First-principles data

Q: What does GGA-PBEsol give for Ag substituting for Pd (site 3 of 3) in Pd8SbP2 [C2/m] (6.25% Ag)?
A: The D(E) averaged from about 0.4 eV below to about 0.4 eV above E_F is 0.374 states/eV per atom.

Task: estimate the r²SCAN result for Y3Te2S2 [P-1, no. 2].
Answer: lattice constant a 4.034 Å, b lattice parameter 6.967 Å and c-axis length 7.370 Å